## missing O atom near the interface of amorphous HfO2 with amorphous InGaZn4O7, 0.9 Å from interface 2 on the amorphous InGaZn4O7 side
HSE06 results
remark: one site in one model; shallow levels aren't counted; a nearby site is lower; a lower state of another sort isn't counted; a lower structure may be missing
stable charge state at the a-InGaZn4O7 VBM: 2 e
stable charge q with the Fermi energy at the amorphous InGaZn4O7 conduction-band edge: 0.00 e